Calculated properties

Compound  Symmetry  System  Theory  Remark  Result
trigonal MoRe3CN  P3m1  -  Meep, on r²SCAN  -  365 nm extinction ratio as a wire-grid polarizer 51.2 dB; wire-grid polarizer transmittance at 365 nm 57 %
orthorhombic TiMo3N4  Fmm2  -  Meep, on r²SCAN  -  365 nm extinction ratio as a wire-grid polarizer 65.0 dB; wire-grid polarizer transmittance at 365 nm 58 %
cubic Hf3TiNi4Ge4  P-43m  gap: HSE06, wavelength: 365, period: 100, width: 27, height: 150  Meep, on r²SCAN with the gap of HSE06  -  365 nm extinction ratio as a wire-grid polarizer 55.1 dB; wire-grid polarizer transmittance at 365 nm 65 %
orthorhombic W3MoAl4B4  Pmm2  -  Meep, on r²SCAN  a lower bound  365 nm extinction ratio as a wire-grid polarizer 67.6 dB
SrCaMg4BiSb3  P3m1  gap: G0W0, wavelength: 365, period: 100, width: 30, height: 150  Meep, on r²SCAN with the gap of G₀W₀@r²SCAN  -  365 nm extinction ratio as a wire-grid polarizer 32.9 dB; wire-grid polarizer transmittance at 365 nm 54 %
MnB4  P63/mmc  -  Meep, on r²SCAN  -  365 nm extinction ratio as a wire-grid polarizer 25.5 dB; wire-grid polarizer transmittance at 365 nm 67 %
hexagonal YBeSi  P6_3/mmc  gap: HSE06, wavelength: 365, period: 100, width: 30, height: 150  Meep, on PBEsol  -  365 nm extinction ratio as a wire-grid polarizer 23.9 dB; wire-grid polarizer transmittance at 365 nm 67 %
Hf3TiNi2Pd2Ge4  Cmm2  -  Meep, on r²SCAN with the gap of HSE06  -  365 nm extinction ratio as a wire-grid polarizer 49.9 dB; wire-grid polarizer transmittance at 365 nm 60 %
tetragonal Zr2NiOsSb2  P-4m2  -  Meep, on r²SCAN with the gap of HSE06  -  365 nm extinction ratio as a wire-grid polarizer 49.8 dB; wire-grid polarizer transmittance at 365 nm 59 %
tetragonal Hf2FeNiAs2  I-42d  -  Meep, on r²SCAN with the gap of HSE06  a lower bound  365 nm extinction ratio as a wire-grid polarizer 67.6 dB
cubic La4O  Pm-3m  -  Meep, on r²SCAN+rVV10  -  365 nm extinction ratio as a wire-grid polarizer 17.5 dB; wire-grid polarizer transmittance at 365 nm 65 %
tetragonal Ca4Nd2Pb2CO  P4/mmm  gap: HSE06, wavelength: 365, period: 100, width: 30, height: 150  Meep, on r²SCAN  -  365 nm extinction ratio as a wire-grid polarizer 33.9 dB; wire-grid polarizer transmittance at 365 nm 64 %